{"formula": "NbNi4Pt", "sg": "F-43m", "xc": "r2SCAN", "shortest Ni–Ni distance [Å]": 2.34, "NN Nb–Ni separation [Å]": 2.75, "NN Ni–Pt separation [Å]": 2.75}
{"formula": "hexagonal NbMn6Ge6", "sg": "P6/mmm, #191", "xc": "r2SCAN", "NN Mn–Ge separation [Å]": 2.51, "NN Nb–Ge separation [Å]": 2.66}
{"formula": "rhombohedral Ag3Sc3AlSe8", "sg": "R-3m, #166", "xc": "r2SCAN", "NN Al–Se separation [Å]": 2.59, "NN Sc–Se separation [Å]": 2.68, "NN Ag–Se separation [Å]": 2.82}
{"formula": "cubic SrCaInSn", "sg": "F-43m, #216", "xc": "r2SCAN", "NN Ca–In separation [Å]": 3.42, "NN Sr–In separation [Å]": 3.42, "NN Sr–Sn separation [Å]": 3.42}